DFT results

| formula | case | method | remark | N-H bond length, charge state 0 [angstrom] | harmonic N-H bond-stretching frequency, q = 0 [cm⁻¹] | anharmonic N-H stretch wavenumber, charge state 0 [cm⁻¹] | harmonic N–D stretching frequency, charge state 0 [cm⁻¹] | anharmonic N–D stretching-mode wavenumber (q = 0) [cm⁻¹] |
|---|---|---|---|---|---|---|---|---|
| Mg on Ga's site with added H near the interface of Al2O3 on Al0.25Ga0.75N(0001) | depth 3.5 Å in the Al0.25Ga0.75N, Ga-polar (0001) face against Al2O3, interface 1 | r2SCAN | one site in one model; its depth differs with its charge; this method missed its lab check | 1.034 | 3139 | 2914 | 2294 | 2174 |